When monoclinic HfO₂ (P21/c) alloyed with Zr at 75% of the metal sites (stress-free, one quasi-random Zr24Hf8O64 cell) is calculated with HSE06 on r2SCAN+rVV10 geometries (remark: not checked against measurements), the energy relative to the polar o-phase (Pca2_1) is -63.9 meV per formula unit. We ran r2SCAN+rVV10 on dysprosium-doped Hf₀.₅Zr₀.₅O₂, monoclinic P21/c polymorph, 6.25% cation-site substitution, 1.56% of O sites vacant as compensation (stress-free, one quasi-random Hf15Zr15Dy2O63 cell) (remark: not checked against measurements) and found that its energy relative to the polar o-phase (Pca2_1) is -27.6 meV per formula unit. When antipolar orthorhombic (Pbca) HfO2 with Gd on 6.25% of the cation sites, Ce on 3.12% of the cation sites and compensating vacancies on 1.56% of the O sites (stress-free, one quasi-random Hf29Gd2CeO63 cell) is calculated with r²SCAN (remark: not checked against measurements), the energy relative to the polar o-phase (Pca2_1) is -8.5 meV per formula unit. When non-polar orthorhombic (Pbcn) HfO2 with N on 9.38% of the anion sites and compensating vacancies on 4.69% of the O sites (stress-free, Hf32O55N6 cell) is calculated with r2SCAN+rVV10 (remark: not checked against measurements), the energy relative to the polar o-phase (Pca2_1) is 167.9 meV per formula unit. We ran PBEsol on P42/nmc-phase ZrO₂ whose cation sites are 12.5% Er and whose O sites are 3.12% vacant, the vacancies compensating the dopant (stress-free, one quasi-random Zr28Er4O62 cell) (remark: the same calculation in r2SCAN+rVV10 missed its lab check; a more distorted form of the stress-free polar phase is lower) and found that its energy relative to the polar o-phase (Pca2_1) is -46.7 meV per formula unit. We ran LDA on monoclinic HfO₂ (P21/c) alloyed with In and Nb at 6.25% and 6.25% of the metal sites, respectively (stress-free, one quasi-random Hf28In2Nb2O64 cell) (remark: not checked against measurements) and found that its energy relative to the polar o-phase (Pca2_1) is -41.3 meV per formula unit. When monoclinic (P21/c) Hf0.75Zr0.25O2 (stress-free, one quasi-random Hf24Zr8O64 cell) is calculated with LDA (remark: not checked against measurements), the energy relative to the polar o-phase (Pca2_1) is -46.8 meV per formula unit. We ran r2SCAN+rVV10 on non-polar orthorhombic HfO₂ (space group Pbcn) doped with 3.12 cat.% Mg and charge-balanced by oxygen vacancies on 1.56% of oxygen sites (stress-free, one quasi-random Hf31MgO63 cell) (remark: not checked against measurements) and found that its energy relative to the polar o-phase (Pca2_1) is 78.8 meV per formula unit. When monoclinic ZrO₂ (P21/c) alloyed with Gd and Nb at 3.12% and 3.12% of the metal sites, respectively (stress-free, one quasi-random Zr30GdNbO64 cell) is calculated with HSE06 on r2SCAN+rVV10 geometries (remark: not checked against measurements), the energy relative to the polar o-phase (Pca2_1) is -56.5 meV per formula unit. We ran LDA on antipolar orthorhombic (Pbca) HfO2 with La on 6.25% of the cation sites and compensating vacancies on 1.56% of the O sites (stress-free, one quasi-random Hf30La2O63 cell) (remark: not checked against measurements) and found that its energy relative to the polar o-phase (Pca2_1) is -10.6 meV per formula unit. When antipolar orthorhombic (Pbca) ZrO2 with Sc on 6.25% of the cation sites and F on 3.12% of the anion sites (stress-free, one quasi-random Zr30Sc2O62F2 cell) is calculated with r2SCAN+rVV10 (remark: not checked against measurements), the energy relative to the polar o-phase (Pca2_1) is -12.6 meV per formula unit. We ran LDA on O-deficient t-HfO₂ (P42/nmc) with 1.56% of O sites vacant and uncompensated (stress-free, Hf32O63 cell) (remark: the same calculation in r2SCAN+rVV10 missed its lab check) and found that its energy relative to the polar o-phase (Pca2_1) is 65.8 meV per formula unit. When P42/nmc-phase Hf₀.₅Zr₀.₅O₂ with 6.25% Sc cation substitution, charge-compensated by vacancies on 1.56% of O sites, plus uncompensated vacancies on another 3.12% of O sites (stress-free, one quasi-random Hf15Zr15Sc2O61 cell) is calculated with LDA (remark: the same calculation in r2SCAN+rVV10 missed its lab check), the energy relative to the polar o-phase (Pca2_1) is 8.5 meV per formula unit. We ran r2SCAN+rVV10 on antipolar orthorhombic (Pbca) ZrO2 with Al on 3.12% of the cation sites, Sc on 3.12% of the cation sites and compensating vacancies on 1.56% of the O sites (stress-free, one quasi-random Zr30AlScO63 cell) (remark: not checked against measurements) and found that its energy relative to the polar o-phase (Pca2_1) is -8.4 meV per formula unit. We ran r2SCAN+rVV10 on monoclinic HfO₂ (P21/c) alloyed with C at 6.25% of the metal sites (stress-free, one quasi-random Hf30C2O64 cell) (remark: not checked against measurements) and found that its energy relative to the polar o-phase (Pca2_1) is -47.1 meV per formula unit. We ran r²SCAN on dual cation-doped m-Hf₀.₅Zr₀.₅O₂ (P21/c) with Y on 3.12% and Sc on 3.12% of cation sites and charge-compensating vacancies on 1.56% of O sites (stress-free, one quasi-random Hf15Zr15YScO63 cell) (remark: not checked against measurements) and found that its energy relative to the polar o-phase (Pca2_1) is -49.5 meV per formula unit.